Cu6ZnGa in P-6m2, hexagonal; AM05; electronic density of states near the Fermi level (within about 0.4 eV): 0.285 states/eV per atom
Nb2CuC MAX phase, substitutional W impurity at the Nb site (WNb), 1 out of 16; HSE12; electronic density of states near the Fermi level (within about 0.4 eV): 0.442 states/eV per atom
Hf3AuCu2Zn3 in P31m, Ta substituting for Hf, 1 in 9; r2SCAN; electronic density of states near the Fermi level (within about 0.4 eV): 0.519 states/eV per atom
Nb8ReN9 in R3m, rhombohedral, pair in the far arrangement; r2SCAN; electronic density of states near the Fermi level (within about 0.4 eV): 0.287 states/eV per atom
SrAgIn in P31m, trigonal, substitutional Pd impurity at the Ag site (PdAg) (next to 3 In and 6 Sr), 1 out of 9; r2SCAN+SOC; electronic density of states near the Fermi level (within about 0.4 eV): 0.543 states/eV per atom
HfV3Al2C2 in P3m1, trigonal, substitutional Ti impurity at the vanadium site (Ti_V) (site 3 of 3), 1 out of 12; SOGGA11; electronic density of states near the Fermi level (within about 0.4 eV): 0.591 states/eV per atom
Co3Ni5 in Pmm2; LDA; electronic density of states near the Fermi level (within about 0.4 eV): 1.291 states/eV per atom; spin polarisation in the vicinity of the Fermi level: -61.82 %; maximum atom-resolved spin moment: 1.638 μ_B
ordered Ba2.5Ca0.5Mg2 in P4/mmm, tetragonal, substitutional Al impurity at the Mg site (AlMg) (site 2 of 2), 1 out of 16; PBEsol; electronic density of states near the Fermi level (within about 0.4 eV): 1.065 states/eV per atom
Ba5As2 in P-1, triclinic, neutral Ba monovacancy (VBa) (3-fold site), 28 atoms/cell; vdW-DF3-opt2; electronic density of states near the Fermi level (within about 0.4 eV): 0.951 states/eV per atom
orthorhombic WB, substitutional P impurity at the B site (PB), x_P = 12.5%; PBEsol; electronic density of states near the Fermi level (within about 0.4 eV): 0.373 states/eV per atom
Ti2TaRh3 in P4/mmm, tetragonal; vdW-DF3-opt2; electronic density of states near the Fermi level (within about 0.4 eV): 0.998 states/eV per atom
W3RhB3 in Cmcm, orthorhombic, neutral antisite W on the Rh sublattice (WRh), 42 atoms/cell; PBEsol; electronic density of states near the Fermi level (within about 0.4 eV): 0.393 states/eV per atom